Simulation summary

1. w-ZnO, (0001) film with ε_xx = ε_yy = +1% in the film plane, all dipoles reversed together via the layered hexagonal structure: r²SCAN+rVV10 (remark: this method missed its lab check; real films switch at far lower fields) intrinsic coercive field for forward switching, from the steepest slope of the energy path 23.5 MV/cm, E_c (intrinsic, max. path slope, backward) 23.5 MV/cm